crystal, symmetry, case, functional, remark, result
InSb3S6, "P2_1/m, monoclinic", -, r²SCAN+SOC, "The undoped crystal's own electrons and holes change the coefficient by 10 μV/K or more up to 10¹⁸ per cm³ at 900 K, and the second set's often at heavier doping and lower temperature too. Those values hang on the gap, and on giving electrons and holes the same relaxation time. r2SCAN usually makes a gap too narrow. HSE06 gives these bands a gap of 1.73 eV", intrinsic S at T = 600 K (DOS scattering model) -958 uV/K
In6AgSr, "P4/mmm, tetragonal", -, DFT (r2SCAN), -, Ranganathan–Ostoja-Starzewski anisotropy index 0.13
amorphous Al2O3 on Si3Ge, -, -, DFT (r2SCAN), a learned potential made the glass; this method failed its lab check, dielectric film density 3.015 g cm⁻³; optical dielectric constant of the insulator 2.713
IrGe2, "Cmce, orthorhombic", Ir-193 Mossbauer data, DFT (r2SCAN), -, Mössbauer quadrupole splitting of iridium -0.55 mm/s; principal EFG component Vzz at the Ir site -3.55 ×10²¹ V/m²; electric field gradient asymmetry η at the iridium nucleus 0.09
AuAg2F8, "C2/m, monoclinic", -, DFT (r2SCAN), -, principal EFG component Vzz at the Au site 2.36 ×10²¹ V/m²; electric field gradient asymmetry η at the gold nucleus 0.87; Au NQCC (absolute value) 31.3 MHz; maximum gold nuclear quadrupole resonance (NQR) frequency 17.5 MHz
TcAg2O2F4, "C2/m, monoclinic", -, DFT (r2SCAN), -, Tc local moment 0.57 μB; O local moment -0.06 μB; F local moment 0.05 μB
RhMnBaO6, "P312, trigonal", -, r²SCAN+SOC, -, magnetic anisotropy constant K 1.68 MJ/m³; anisotropy energy E_ani 0.67 meV per magnetic atom
Ga4CdP4S, "R3m, rhombohedral", cadmium vacancy, DD-RSH-CAM, further charges may be stable, (−1/+2) thermodynamic transition level above the valence band edge 0.15 eV; (−1/+2) thermodynamic transition level below the conduction band edge 2.36 eV
orthorhombic SnS (100)/rhombohedral Al4C3 (0001) heterointerface, -, -, r²SCAN+rVV10 with HSE06 band edges, this method missed its lab check, ΔEv (SnS relative to Al4C3) -0.04 eV
La3N2, "P-3m1, trigonal", -, r²SCAN+rVV10, -, Ranganathan–Ostoja-Starzewski anisotropy index 8.2
1L-MoSi2N4/1L-GeS, -, -, r²SCAN+rVV10, -, interface dipole barrier -0.212 eV
MgCN2, "P6_3/mmc, hexagonal", for T = 600 K, DFT (r2SCAN), -, median mean free path of heat carriers 11 nm; median lifetime of heat-carrying phonons 1.9 ps
diamond-cubic C, -, "diffusion of interstitial fluorine, 1+ charge state", DFT (r2SCAN), "only the highest hops were relaxed with spin polarisation; At the saddle of hop 2 the triplet is lower still, by 0.04 eV, so the defect may change its spin there", migration barrier at least along [0 1 0] 3.35 eV
MnP2S8, "P-1, triclinic", -, r²SCAN+rVV10, -, calculated energy gap 0.7 eV
KAgRu2O8, C2/m, -, DFT (r2SCAN), -, spin wave stiffness parameter Dsw 161 meV Å²; exchange stiffness coefficient 0.69 pJ/m
Mn3Ag2O8, "C2/m, monoclinic", -, hybrid DFT (HSE06), -, calculated energy gap 0.1 eV
eldfellite-type NaVS2O8, -, for T = 300 K, r²SCAN+U, -, median mean free path of heat carriers 3.7 nm; median lifetime of heat-carrying phonons 1.3 ps
BaTiO3, C2221, electrons, r²SCAN+SOC, -, maximum S²σ/τ at 300 K for abs(S) ≥ 100 μV/K 3.4 ×10¹⁰ W/(m K² s)
VCr3Rh4, I4/mmm, -, DFT (r2SCAN), -, Néel temperature 750 K
Y3IrAl3Sn2, P-62m, -, DFT (r2SCAN), -, principal EFG component Vzz at the Ir site 0.95 ×10²¹ V/m²; electric field gradient asymmetry η at the iridium nucleus 0.00; Ir NQCC (absolute value) 18.7 MHz; maximum iridium nuclear quadrupole resonance (NQR) frequency 9.34 MHz
ZnRuCoY2, "Imm2, orthorhombic", -, r²SCAN+SOC, -, magnetic anisotropy constant K 0.029 MJ/m³; anisotropy energy E_ani 0.018 meV per magnetic atom
InF3, "Pm-3m, cubic", hole carriers, HSE06+SOC, -, "S (300 K, doping 1e+20 cm⁻³) 309 uV/K; S (300 K, doping 1e+21 cm⁻³) 115 uV/K"
Au(O2)F, C2221, 197Au Mössbauer spectrum, r²SCAN+rVV10, -, Mössbauer quadrupole splitting of gold 0.87 mm/s; principal EFG component Vzz at the Au site 7.34 ×10²¹ V/m²; electric field gradient asymmetry η at the gold nucleus 0.87
IrRuMg4Si2, "P-6m2, hexagonal", -, DFT (r2SCAN), -, luminous transmittance T_lum for a 10 nm thin film 30 %